DFT results

Calculations on gallium antimonide (Immm) with PBEsol (remark: doubtful: it includes the strain energy of another functional's geometry) yield an energy relative to the zinc blende structure of 137.4 meV/atom.

Calculations on BeS (Fm-3m) with r2SCAN yield an energy relative to the zinc blende structure of 616.8 meV/atom.